Calculated properties

1. GeO (germanium monoxide) (space group Imm2), sheet, 1-layer: r²SCAN+rVV10 valence band maximum below the vacuum level 6.15 eV
2. ScBiSe3 (space group P21/m), (100) surface, 13.0 Å film: GGA-PBEsol valence band maximum below the vacuum level 5.98 eV
3. CuPS (space group Pnma), (010) surface, 7.1 Å film: r²SCAN+rVV10 valence band maximum below the vacuum level 5.35 eV
4. sodium gallium iodide (Na3GaI4) (space group I4/mmm), (100) face, 9.6 Å thick layer: HSE valence band maximum below the vacuum level 5.38 eV
5. USeO5 (space group P2_1/m), sheet, 2L: HSE06+D3(BJ) valence band maximum below the vacuum level 8.06 eV
6. rubidium magnesium iron hydride (Rb2MgFeH6) (space group P-3m1), (11-20) face, 6.0 Å thick layer: HSE12s valence band maximum below the vacuum level 4.27 eV
7. Cs2MoOBr5(100) (space group I4mm), 11.2 Å thick layer: HSE valence band maximum below the vacuum level 6.68 eV
8. ordered Sn0.5Ge0.25Si0.25(010) (space group P2_1/m), H-terminated 4.3 Å slab: vdW-DF2 valence band maximum below the vacuum level 5.29 eV
9. Ag2SiSeTe2(010) (space group Cmc2_1), 11.1 Å thick layer: r²SCAN+D4 valence band maximum below the vacuum level 5.23 eV
10. CdBr2 (space group R-3m), sheet, 3 layers: MVS valence band maximum below the vacuum level 7.99 eV
11. lithium calcium bromide (Li2CaBr4) (space group C2/m), (110) face, 16.2 Å thick layer: PBEsol+D3(BJ) valence band maximum below the vacuum level 6.78 eV
12. Cu2O3 (space group Fdd2), (110) surface, 11.2 Å film: HSE valence band maximum below the vacuum level 8.17 eV
13. SnO (tin monoxide) (space group Pca2_1), sheet, 2L: rev-vdW-DF2 valence band maximum below the vacuum level 5.26 eV [experiment: SnO (P4/nmm): ionisation energy 4.65 eV (film, p-type, measured in air, photoelectron spectroscopy in air)]
14. InGaNAs(110) (space group Pmc2_1), 16.4 Å thick layer: GGA-PBEsol valence band maximum below the vacuum level 5.09 eV
15. BiInF6 (space group R-3), (11-20) surface, 11.7 Å film: GGA-PBEsol valence band maximum below the vacuum level 8.57 eV
16. In3Al2N3P2 (space group Cm), (010) surface, 7.2 Å film: HSE valence band maximum below the vacuum level 5.69 eV